Computed values

ωB97M-V//r²SCAN+rVV10 run on a-HfO₂ (6.7 OH/nm²), reaction [CH3O3S]* + Hf(NMe2)4 → NMe2* + [CH3O3S]Hf(NMe2)3* (Hf(NMe2)4 = tetrakis(dimethylamido)hafnium) at a full inhibitor layer of methanesulfonic acid (bound by MeSO3H + OH* → CH3SO3* + H2O; 4.2 per nm²), less one molecule per cell,, 1.19 nm² cell (remark: not checked against measurements; from a constrained structure, not a true saddle; one patch of a glass that a learned potential made; the reference layer relaxed to a lower form) finished: energy of the transition state with respect to the separated reactants = -0.49 eV, barrier height measured from the adsorbed state = 0.52 eV
HSE06 ΔSCF on r²SCAN+rVV10 geometries run on bare α-Al2O3(0001), F atom (bonded to Al of the surface; F-surface Al 1.66 Å) of reacted MoF6 (split into F4Mo (on Al and O) and 2 × F (on Al)), coverage 0.73 per nm² (remark: not checked against measurements; other products may be lower) finished: F 1s core-level shift with respect to Mo-bound F in gaseous MoF₆ = -4.42 eV
transition-state theory on ωB97M-V//r²SCAN+rVV10 run on amorphous Si3N4 with 4.3 NH2 and 4.3 NH per nm², carrying the product of Mo(CO)6 → Mo(CO)5* + CO, reaction Mo(CO)5* + H2 → Mo(CO)4(H2)* + CO, 1.16 nm² cell, gas at 10 Pa (remark: not checked against measurements; its edge-sharing tetrahedra may be unusually reactive; one patch of a glass that a learned potential made; the ligand could probably leave far faster unaided; the slab has a lower form) finished: log10 of the net turnover frequency in s⁻¹ at 150 °C, neglecting competing reactions = -8.0, log10 of the net turnover frequency in s⁻¹ at 250 °C, neglecting competing reactions = -5.3, log10 of the net turnover frequency in s⁻¹ at 350 °C, neglecting competing reactions = -3.5, log10 of the net turnover frequency in s⁻¹ at 450 °C, neglecting competing reactions = -2.2
r²SCAN on HSE06 geometries run on beta-Ga₂O₃ [C2/m], nitrogen in an interstitial position, charge 0, spin 1/2, about C1 symmetry, nucleus: Ga with 1 N at 1.94 Å and 5 O at 1.95 to 2.15 Å, 1.94 Å from the atom with the most spin (remark: the isotropic part lacks core polarization; in a test radical the isotropic part was over 25% off the all-electron value) finished: Fermi contact term for ⁶⁹Ga = -123 MHz, ⁶⁹Ga anisotropic hyperfine parameter b (A∥ = a + 2b) = 2.19 MHz
PW6B95-D3(BJ)//ωB97X-D3(BJ) run on gas-phase protolysis Ni(CH2CHCH2)Cp + N2H4 → Ni(CH2CHCH2)(NH2NH) + CpH (remark: the same calculation in ωB97M-V missed its lab check on activation energies) finished: enthalpic barrier at 298 K from infinitely separated reactants along the singlet reaction path = 110.0 kJ mol⁻¹
optB88-vdW//rev-vdW-DF2 run on the reaction Al(N(CH3)2)2I* → Al(N(CH3)2)2* + I* on Al-terminated γ-TiAl(110) (remark: the same calculation in rev-vdW-DF2 missed its lab check) finished: reaction barrier measured from the adsorbed reactant = 0.25 eV, apparent activation energy relative to the gas-phase reactant = -2.70 eV
HSE06 ΔSCF on r²SCAN+rVV10 geometries run on gaseous chlorodimethylgallium (GaMe2Cl), Cl atom (bonded to Ga), isolated molecule (remark: its lab check passed, but lacked some of these elements) finished: Cl 2p3/2 ionization potential (IP, relative to vacuum, aligned to one experimental line) = 204.82 eV, Cl 2p3/2 core-level shift with respect to H-bound Cl in gaseous HCl = -2.57 eV
LAK on r²SCAN geometries run on In-Ga-Zn oxide (amorphous, 1:3:2 metal atomic ratio), In atom (neighbours O at 1.98, 2.07, 2.11 and 2.11 Å; nearest metal Zn at 3.07 Å; 2.64 Å from the defect) at an O vacancy (charge +1; the missing O was bonded to 1 In, 1 Ga and 2 Zn; nearest metals Ga at 1.6 Å, Zn at 1.8 Å, In at 2.6 Å, Zn at 2.8 Å and Ga at 3.4 Å) (remark: not checked against measurements; a learned potential made the glass; the isotropic part lacks core polarization; this form is never the stable one in HSE06) finished: A_iso(¹¹⁵In) = -44.3 MHz, smallest-magnitude eigenvalue of the In-115 hyperfine matrix = -42.8 MHz, principal value of A(¹¹⁵In) with the second-largest magnitude = -44.8 MHz, principal hyperfine parameter A_ii of ¹¹⁵In (largest in magnitude) = -45.5 MHz
DD-r²SCAN run on indium gallium zinc oxide (InGaZnO₄) [P2/m], substitutional iridium impurity at the gallium site, with its cations ordered, net spin 0 μB at charge +2 and 1 μB at charge +1 (remark: a lower electronic state was found; such barriers missed their lab check, and real ones can be far lower) finished: classical thermal barrier for electron capture from the 1D configuration-coordinate model, starting charge state +2 = 0.18 eV, Marcus activation energy for electron capture by the defect in charge state +2 = 0.21 eV, classical thermal barrier for hole capture from the 1D configuration-coordinate model, starting charge state +1 = 0.07 eV, hole capture barrier from Marcus theory (initial charge state +1) = 0.04 eV
rev-vdW-DF2 run on dissociation of adsorbed HfNBr₂ into adsorbed HfNBr and Br on the Hf/N-terminated HfN(100) surface (remark: this method missed its lab check; the program warned about an electronic state) finished: reaction barrier measured from the adsorbed reactant = 0.88 eV
r²SCAN+rVV10 run on (211) surface of antipolar orthorhombic (Pbca) Hf0.5Zr0.5O2, long axis a, with water at a chemical potential of -1.0 eV from a free molecule's energy at 0 K, lowest termination found (remark: this method missed its lab check) finished: surface energy = 1.18 J/m²
r2SCAN run on wurtzite ZnS with Cd on 25% of the cation sites, stress-free, one quasi-random Zn36Cd12S48 cell (remark: not checked against measurements) finished: longitudinal bulk acoustic wave velocity along the c axis, open circuit = 5.53 km s⁻¹
r²SCAN+rVV10 run on polar orthorhombic (Pca21) Hf0.5Zr0.5O2 with Ti on 6.25% of the cation sites, (111) film at +2% biaxial strain, one quasi-random Hf15Zr15Ti2O64 cell finished: effective coordination number of O = 3.3, average bond length l_av of O = 2.129 Å
transition-state theory with Eckart tunneling on ωB97M-V//ωB97X-D3(BJ) run on the gas-phase reaction HfI4 + cyclo[OSiH2OSiH2OSiH2OSiH2] → Hf(OSiH2OSiH2OSiH2OSiH2I)I3, second reactant: a molecular model of a siloxane ring of four Si; surface modeled: silica (remark: not checked against measurements; another of the model's groups binds in the highest saddle, which may lie too low) finished: log₁₀ of the second-order rate constant (cm³ molecule⁻¹ s⁻¹) in the infinite-pressure limit at 100 °C = -21.5, log₁₀ of the second-order rate constant (cm³ molecule⁻¹ s⁻¹) in the infinite-pressure limit at 200 °C = -20.3, log₁₀ of the second-order rate constant (cm³ molecule⁻¹ s⁻¹) in the infinite-pressure limit at 300 °C = -19.5, log₁₀ of the second-order rate constant (cm³ molecule⁻¹ s⁻¹) in the infinite-pressure limit at 400 °C = -18.9
r²SCAN on HSE06 geometries run on low quartz (SiO₂), substitutional magnesium impurity at the silicon site paired with a substitutional fluorine impurity at the oxygen site, charge 0, spin 1/2, about C1 symmetry, nucleus: O with 1 Si at 1.67 Å and 1 Mg at 1.99 Å, with the most spin (remark: HSE06, which gave the structure, may spread the hole too far) finished: C_Q(¹⁷O) = -11.2 MHz, site spin magnetisation (Voronoi-cell integration) = 0.695 electrons
optB88-vdW//rev-vdW-DF2 run on reaction Al(CH3)2* + CuI* → Al(CH3)2I* + Cu* on Cu(111) (remark: the same calculation in rev-vdW-DF2 missed its lab check; the saddle is only one stage's, and another may be higher; DFT didn't follow the whole path; the top lies below the separated reactants or products) finished: E_a relative to separately adsorbed reactants = -0.01 eV
PBEsol + Boltzmann transport with a constant mean free path run on L21 Ni₂TiSn, r2SCAN structure (remark: not checked against measurements; the lattice has imaginary phonons at 295 K in one or more functionals) finished: transverse orbital magnetoresistance ratio averaged over three axes for field times mean free path of 100 T nm = 0.57 %, transverse orbital magnetoresistance ratio averaged over three axes for field times mean free path of 1000 T nm = 36 %, longitudinal orbital magnetoresistance Δρ/ρ at Bℓ = 100 T nm, averaged over three axes = 0.17 %, longitudinal orbital magnetoresistance Δρ/ρ at Bℓ = 1000 T nm, averaged over three axes = 3.0 %
HSE06 run on V_O defect in amorphous Ga-Zn oxide, Ga/Zn = 1/1, 162-atom sample no. 4, Fermi level at the conduction band minimum, against ½O2 (remark: a learned potential made the glass; not checked against measurements; corrected for the glass's own relaxation) finished: formation energy of the energetically most favourable site, charge +2 = 3.04 eV, formation energy of the energetically most favourable site, charge 0 = 2.80 eV
r2SCAN run on InGaZnO₄:Tl (R3m) at a doping concentration of 7.7×10²⁰ cm⁻³ (6.25% of In replaced), crystal with Ga and Zn in separate layers, periodic array of neutral dopants, at the undoped r2SCAN lattice, no spin-orbit coupling (remark: the same calculation in HSE06 missed its lab check) finished: computed energy gap change due to doping, between the band edges of host character = -0.073 eV
LC-ωPBE-D3(BJ)/SMD//B3LYP-D4 run on HF-assisted hydrolysis of the Si-Br bond of SiH₂(SiH₃)-Br (cluster model of halogen-etched Si) in water, 3 further explicit waters, etchant at 1 mol/L, an alternative to the lowest path found, direct path with no adduct (remark: this method missed its lab check; rough, as a constrained structure stands in for a saddle) finished: activation free energy at 25 °C (largest rise from the reactants or any earlier minimum) = 38.0 kJ mol⁻¹
optB88-vdW//rev-vdW-DF2 run on the reaction MoI4* + SiCl3* → MoI3* + SiCl3I* on Si-terminated Mo3Si(110) (remark: this method puts whole depositions too far uphill; an adsorbed state has a lower form, perhaps behind a barrier) finished: reaction energy for separately adsorbed reactants and products = 0.61 eV
optB88-vdW//rev-vdW-DF2 run on H loss from NH₃* to give NH₂* and H* on Si-terminated C49-TiSi₂(021) (a axis shortest, b axis longest) (remark: not checked against measurements) finished: reaction energy for separately adsorbed reactants and products = -1.04 eV
LAK on r²SCAN geometries run on amorphous oxide of In and Ga in the atomic ratio 1:1, O atom (bonded to 3 Ga; 3.23 Å from the defect) at an O vacancy holding one H (charge +1; as H on metal; the missing O was bonded to 2 In and 2 Ga; nearest metals In at 2.2 Å, Ga at 2.4 Å, Ga at 2.4 Å, In at 2.8 Å and Ga at 3.4 Å) (remark: such values missed their lab check; a learned potential made the glass) finished: ¹⁷O QCC (C_Q) = 4.86 MHz
PBEsol + Boltzmann transport with a constant mean free path run on lutetium nickel germanide (LuNiGe) [Pnma], r2SCAN structure, axes b < a < c (remark: the same calculation in r2SCAN missed its lab check; so anisotropic that a polycrystal's value can lie far from the mean) finished: initial slope dρ_H/dB of the ordinary Hall resistivity for B ∥ a at 295 K (negative if electron-like) = 3.72 ×10⁻¹⁰ m³/C, 295 K ordinary Hall coeff. (low field, B along b, − for electrons, + for holes) = 1.20 ×10⁻¹⁰ m³/C, R_H (ordinary, B → 0, B ∥ c, T = 295 K, negative if electron-like) = 2.22 ×10⁻¹⁰ m³/C, ordinary R_H at 295 K (low-field limit, directional average, negative if electron-like) = 2.38 ×10⁻¹⁰ m³/C